Simulation summary

Task: estimate the rev-vdW-DF2 result for Ti(cyclo[CCHCHCHCHCH]) adsorbed on Si/Ti-terminated C54-TiSi2(131) (axes a < b < c).
Answer: nearest surface Si distance from adsorbate Ti 2.48 Å, shortest Ti-Ti bond length at the adsorbate/surface interface 2.81 Å, nearest surface Si distance from adsorbate C 1.91 Å, nearest surface Ti distance from adsorbate C 2.25 Å, nearest surface Ti distance from adsorbate H 2.12 Å and max. Ti-C bond length (adsorbate) 2.35 Å